Calculated properties

1. Gd3Si5 on Ge(001): r²SCAN areal energy density of the interface -0.212 J m-2
2. P4/mmm TiAl(101) on P42/mnm SnO2(100), fit 4: r2SCAN+rVV10 minimum atom–atom distance between film and substrate 1.84 Å, interface dipole (ID) -1.54 eV